Computed values

When MgPd14In (P4/mmm, No. 123) is calculated with DFT-r2SCAN, the unscreened plasma frequency is 4.60 eV, the rms electron group velocity at EF is 3.47 ×10⁵ m/s, the ρ0λ product is 9.77 ×10⁻¹⁶ Ω m², the lowest Drude plasma frequency is 4.08 eV, the largest intraband plasma frequency is 4.84 eV and the ρ × λ (best axis) is 9.01 ×10⁻¹⁶ Ω m².
We ran DFT-r2SCAN on Cu2Si2As3P (C2) and found that its unscreened plasma frequency is 3.60 eV, its rms electron group velocity at EF is 4.39 ×10⁵ m/s, its ρ0λ product is 18.5 ×10⁻¹⁶ Ω m², its lowest Drude plasma frequency is 3.53 eV, its largest intraband plasma frequency is 3.65 eV and its ρ × λ (best axis) is 17.7 ×10⁻¹⁶ Ω m².
We ran DFT-r2SCAN on Sr2AgAu4Ga3 (P-4m2, No. 115) and found that its unscreened plasma frequency is 5.22 eV, its rms electron group velocity at EF is 7.60 ×10⁵ m/s, its ρ0λ product is 14.3 ×10⁻¹⁶ Ω m², its lowest Drude plasma frequency is 4.50 eV, its largest intraband plasma frequency is 5.55 eV and its ρ × λ (best axis) is 12.1 ×10⁻¹⁶ Ω m².
When MnCu5In2 (P4/mmm, No. 123) is calculated with DFT-r2SCAN, the unscreened plasma frequency is 5.48 eV, the rms electron group velocity at EF is 8.16 ×10⁵ m/s, the ρ0λ product is 14.2 ×10⁻¹⁶ Ω m², the lowest Drude plasma frequency is 3.65 eV, the largest intraband plasma frequency is 6.19 eV and the ρ × λ (best axis) is 11.4 ×10⁻¹⁶ Ω m².
We ran DFT-r2SCAN on Zr2Ni3AgAl2 (P3m1, No. 156) and found that its unscreened plasma frequency is 3.26 eV, its rms electron group velocity at EF is 4.50 ×10⁵ m/s, its ρ0λ product is 21.9 ×10⁻¹⁶ Ω m², its lowest Drude plasma frequency is 1.59 eV, its largest intraband plasma frequency is 3.83 eV and its ρ × λ (best axis) is 16.2 ×10⁻¹⁶ Ω m².
When LaRhC2 (P41) is calculated with DFT-r2SCAN, the unscreened plasma frequency is 0.41 eV, the rms electron group velocity at EF is 1.41 ×10⁵ m/s, the ρ0λ product is 455 ×10⁻¹⁶ Ω m², the lowest Drude plasma frequency is 0.27 eV, the largest intraband plasma frequency is 0.46 eV and the ρ × λ (best axis) is 372 ×10⁻¹⁶ Ω m².
When Y4TaN5 (I4, No. 79) is calculated with DFT-r2SCAN, the unscreened plasma frequency is 4.65 eV, the rms electron group velocity at EF is 7.18 ×10⁵ m/s, the ρ0λ product is 16.5 ×10⁻¹⁶ Ω m², the lowest Drude plasma frequency is 4.45 eV, the largest intraband plasma frequency is 5.03 eV and the ρ × λ (best axis) is 14.3 ×10⁻¹⁶ Ω m².
When Sr6NiGa (Amm2, No. 38) is calculated with DFT-r2SCAN, the unscreened plasma frequency is 1.55 eV, the rms electron group velocity at EF is 2.30 ×10⁵ m/s, the ρ0λ product is 52.6 ×10⁻¹⁶ Ω m², the lowest Drude plasma frequency is 1.09 eV, the largest intraband plasma frequency is 1.98 eV and the ρ × λ (best axis) is 36.7 ×10⁻¹⁶ Ω m².
When ZrTi2C2 (R-3m, No. 166) is calculated with DFT-r2SCAN, the unscreened plasma frequency is 3.23 eV, the rms electron group velocity at EF is 3.15 ×10⁵ m/s, the ρ0λ product is 16.3 ×10⁻¹⁶ Ω m², the lowest Drude plasma frequency is 2.74 eV, the largest intraband plasma frequency is 3.46 eV and the ρ × λ (best axis) is 14.5 ×10⁻¹⁶ Ω m².
When TaV5 (P63/mmc) is calculated with DFT-r2SCAN, the unscreened plasma frequency is 2.42 eV, the rms electron group velocity at EF is 1.65 ×10⁵ m/s, the ρ0λ product is 15.4 ×10⁻¹⁶ Ω m², the lowest Drude plasma frequency is 2.27 eV, the largest intraband plasma frequency is 2.50 eV and the ρ × λ (best axis) is 14.5 ×10⁻¹⁶ Ω m².
When Ca4Sb2N (I4/mmm) is calculated with r2SCAN+rVV10, the unscreened plasma frequency is 2.47 eV, the rms electron group velocity at EF is 3.87 ×10⁵ m/s, the ρ0λ product is 32.7 ×10⁻¹⁶ Ω m², the lowest Drude plasma frequency is 2.06 eV, the largest intraband plasma frequency is 2.66 eV and the ρ × λ (best axis) is 28.6 ×10⁻¹⁶ Ω m².
When AuSn4 (I4_1/a, No. 88) is calculated with DFT-r2SCAN, the unscreened plasma frequency is 6.06 eV, the rms electron group velocity at EF is 8.79 ×10⁵ m/s, the ρ0λ product is 12.4 ×10⁻¹⁶ Ω m², the lowest Drude plasma frequency is 5.94 eV, the largest intraband plasma frequency is 6.30 eV and the ρ × λ (best axis) is 11.7 ×10⁻¹⁶ Ω m².
We ran DFT-r2SCAN on Ca4MgAl3 (Pbcm, No. 57) and found that its unscreened plasma frequency is 1.77 eV, its rms electron group velocity at EF is 3.08 ×10⁵ m/s, its ρ0λ product is 54.4 ×10⁻¹⁶ Ω m², its lowest Drude plasma frequency is 0.82 eV, its largest intraband plasma frequency is 2.21 eV and its ρ × λ (best axis) is 37.7 ×10⁻¹⁶ Ω m².
When Ca2Au3AlGe4 (P-4m2, No. 115) is calculated with DFT-r2SCAN, the unscreened plasma frequency is 4.39 eV, the rms electron group velocity at EF is 7.89 ×10⁵ m/s, the ρ0λ product is 22.0 ×10⁻¹⁶ Ω m², the lowest Drude plasma frequency is 2.38 eV, the largest intraband plasma frequency is 5.10 eV and the ρ × λ (best axis) is 16.9 ×10⁻¹⁶ Ω m².
When PtAlSi (F-43m) is calculated with DFT-r2SCAN, the unscreened plasma frequency is 7.32 eV, the rms electron group velocity at EF is 10.5 ×10⁵ m/s and the ρ0λ product is 10.1 ×10⁻¹⁶ Ω m².
When La6GeAs2Te3 (C2/m, No. 12) is calculated with r2SCAN+rVV10, the unscreened plasma frequency is 3.32 eV, the rms electron group velocity at EF is 6.05 ×10⁵ m/s, the ρ0λ product is 27.7 ×10⁻¹⁶ Ω m², the lowest Drude plasma frequency is 3.05 eV, the largest intraband plasma frequency is 3.49 eV and the ρ × λ (best axis) is 25.5 ×10⁻¹⁶ Ω m².